Calculated properties

Y$_6$BiSe$_5$(010) surface [C2/m, No. 12], 18.4 Å thick by HSE06 → calculated band gap 0.00 eV